- SmTlTe₂ (R3̄m): rMS-RPBEl magnetic moment 1.30 μB per atom
- ScGa₂YN₄ (Pmm2): DFT (PBEsol) static relative permittivity 12.9
- Y2TaNbO8 (P2): DFT (PBEsol) (remark: doubtful: two programs disagree under PBEsol) imaginary refractive index (193 nm) 1.006
- Cu₂Ga₄AsPSe₄ (C222), constrained to the Cu₂Al₄AsPSe₄ lattice: HSE06 hybrid DFT calculated lowest direct bandgap 1.124 eV
- NbGaF₃ (Pm3̄m): DFT (PBEsol) volume 14.8 Å³ per atom
- orthorhombic HgO, ε_biax = -0.8% in the (010) plane: HSE06+D3 calculated energy gap 2.66 eV; vs experiment: unstrained HgO (montroydite, Pnma): band gap 1.9 eV
- C4H12AuN2O6 (C2/c): vdW-DF-cx (remark: doubtful: it includes the strain energy of another functional's geometry) enthalpy of formation -0.58 eV per atom
- Nb₂WSi₃C₆ (P3m1), -2% strain applied along the [11̄00] axis: r2SCAN meta-GGA density of electronic states g(E) within roughly 0.4 eV on either side of the Fermi level 0.270 states/eV per atom, E(ε) − E(0) 4.780 meV/atom, σ_uniaxial (tensile > 0) -6.428 GPa
- Ni3CuIn2 (P3m1): DFT (PBEsol) density of electronic states g(E) within roughly 0.2 eV on either side of the Fermi level 0.943 states/eV per atom
- GeFBr (C2/m): rev-vdW-DF2 (remark: doubtful) effective mass of electrons 0.60 m0
- Ti₂PtNiGe₂ (R3m): DFT-LDA effective mass of electrons 2.50 m0
- Cd3Mg3S2Se4 (P3m1): CAM-B3LYP calculated energy gap 4.88 eV